First-principles data

According to r²SCAN on HSE06 geometries, a Sc-for-Si substitution complexed with a Mg-for-Si substitution in 4H-silicon carbide (P63mc) (4H polytype, charge +1, spin 2, on the hexagonal site of Si and the quasi-cubic site of Si, about Cs symmetry, nucleus: C with 3 Si at 1.85 to 1.86 Å and 1 Mg at 2.15 Å, 6.63 Å from the atom with the most spin) (remark: the ground state is unsure) has a net spin on the atom (in its Voronoi cell) of 0.384 electrons.